Simulation summary

Rh (rhodium) (space group Fm-3m), open step edge parallel to [11-2] between (111) terraces, unreconstructed, one layer high / LDA on rescaled PBEsol geometries (remark: not checked against measurements; fitted to a few narrow terraces) / prefactor A of the repulsive energy per unit length A/w² between steps a distance w apart 299 meV Å